1. zinc blende ZnO, (110) face, film thickness 6.5 Å: HSE06@PBE calculated bandgap 2.95 eV; vs lab value: bulk ZnO (zinc blende, F-43m): band gap 3.27 eV
2. hexagonal lanthanum oxide, Li_i^{0} center, (0001)-oriented, in-plane biaxial strain of +1%, supercell size 30 atoms: HSE06 calculated electronic gap between occupied and empty levels 0.182 eV, maximum site-projected spin moment 0.099 μB
3. S4 Se2 W3 (No. 8), two-dimensional structure, thickness of 2 layers: PBE+D3(BJ) (remark: doubtful) E_vac − E_CBM 3.40 eV
4. B2 C1 Hg1 Si1 (No. 31): SCAN (remark: doubtful: it includes the strain energy of another functional's geometry) enthalpy of formation 0.43 eV atom⁻¹
5. O8 Si3 Sn1 (No. 47): PBE volume 9.2 Å^3/atom
6. LaLuO2Cl2 (Imma): RPBE calculated bandgap 4.56 eV
7. copper diselenide (CuSe2) (No. 205), S_Se center, S doping level: 12.5%: r2SCAN average DOS within approximately ±0.4 eV of the Fermi level 0.569 states/eV per atom
8. Hf3 O8 Zr1 (No. 115), V_Hf^{0} center (site 1 of 2), 48 atoms per supercell: r2SCAN calculated widest gap in the density of states around EF 3.580 eV, calculated electronic gap between occupied and empty levels 0.805 eV
9. In1 N2 Sc1 (No. 166), V_Sc^{0} center, 28-atom simulation cell, with respect to the elemental phases: r2SCAN (remark: doubtful: it includes the strain energy of another functional's geometry) formation energy 9.56 eV
10. gamma-TiCu, (001) face, film thickness 5.8 Å: PBE DOS at EF 2.648 states/eV per atom
11. MnP-type nickel monosilicide, (100) face, film thickness 5.1 Å: WC average DOS within approximately ±0.2 eV of the Fermi level 0.745 states/eV per atom
12. Cd1 Cu2 Li1 (No. 194): PBEsol average DOS within approximately ±0.2 eV of the Fermi level 0.306 states/eV per atom
13. ZrSn2PtSe8 (P2/m), sheet, 1 layer: r2SCAN+D3(BJ) average nearest-neighbor distance 2.599 Å, thickness between the outermost atoms 3.211 Å, lattice constant a 6.586 Å, unit cell dimension b 7.475 Å
14. CrGaO3 (R3c), Ge substituting for Ga, 25% Ge: r2SCAN M_tot per cell 12.98 μB, maximum site-projected spin moment 3.230 μB
15. Janus PtSSe, Cl_S center, Cl doping level: 16.7%: PBE+D3(BJ) (remark: doubtful) average DOS within approximately ±0.4 eV of the Fermi level 0.279 states/eV per atom
16. C1 N1 Zr2 (No. 47), O_N center, +3% equibiaxial strain in (100) ∥ cubic {110}, replacing 1 in every 8: r2SCAN average DOS within approximately ±0.4 eV of the Fermi level 0.256 states/eV per atom